{"compound": "RhYP", "space_group": "P213", "method": "DFT (r2SCAN)", "permittivity at 633 nm (ε1)": 5.5, "permittivity at 633 nm (ε2)": 20}
{"compound": "Sc5P4O", "space_group": "I4", "method": "DFT (r2SCAN)", "permittivity at 633 nm (ε1)": 8.8, "permittivity at 633 nm (ε2)": 10}